First-principles data

cubic Hg4Rb3F12 [Im-3m] / r2SCAN / bulk elastic modulus 63 GPa
Cr5Si3B [P63/mcm] / PBE / bulk elastic modulus 208 GPa